{"formula": "NaBiWMoO8", "sg": "I-4", "xc": "r²SCAN shifted to the HSE06 gap + spin-orbit coupling", "refractive index in the long-wavelength limit": 2.22, "high-frequency relative permittivity": 4.95, "refractive index at a wavelength of 589 nm": 2.31, "Δn (long-wavelength limit)": 0.104, "589 nm birefringence": 0.132, "Abbe value": 18}